First-principles data

[r2SCAN+D3(BJ)] SbAsSe4 (space group #8): mean As–neighbor distance (5 nearest neighbors) = 2.675 Å, mean Sb–neighbor distance (5 nearest neighbors) = 2.810 Å